{"compound": "CaPtAgGa2", "space_group": "P4/nmm", "method": "DFT-r2SCAN", "states at Fermi level with spin-orbit coupling [per eV per atom]": 0.48}